Simulation summary

β-Si3N4 [P63/m, hexagonal], substitutional Rh on the Si site (Rh_Si), charge -2, spin 3/2, about Cs symmetry, nucleus: Si with 4 N at 1.64 to 1.76 Å, 3.08 Å from the atom with the most spin, mean of 2 alike | DD-PBE0 on HSE06 geometries (remark: the isotropic part lacks core polarization) | isotropic hyperfine interaction with the ²⁹Si nucleus -4.20 MHz | anisotropic ²⁹Si hyperfine constant b (A∥ = a + 2b) 0.45 MHz
4H-SiC, P-B pair (P_Si–B_C), 4H polytype, charge +1, spin 1/2, on the quasi-cubic site of C and the quasi-cubic site of Si, about C1 symmetry, nucleus: Si with 3 C at 1.87 to 1.91 Å and 1 B at 2.00 Å, 2.0 Å from the atom with the most spin | r²SCAN on HSE06 geometries (remark: the isotropic part lacks core polarization) | isotropic hyperfine interaction with the ²⁹Si nucleus 0.99 MHz | anisotropic ²⁹Si hyperfine constant b (A∥ = a + 2b) -10.6 MHz